Computed values

Compound  Symmetry  System  Method  Formation energy from the elements [eV per atom]
GaGe  No. 12  no spin  r2SCAN+rVV10  0.07
Al5AuSi4  No. 63  -  DFT (r2SCAN)  0.03
Ta2Sc2N  No. 129  -  DFT (r2SCAN)  -0.83
Ba5Fe8Ru2As10  I4/m  -  DFT (r2SCAN)  -0.65
CuZrSc2  No. 63  -  DFT (r2SCAN)  -0.10
RuCrSrBaO6  No. 156  -  DFT (r2SCAN)  -2.42
Hf2MoO7  P21/c  -  r2SCAN+rVV10  -3.11
MoHfO4  No. 13  -  r2SCAN+U  -2.91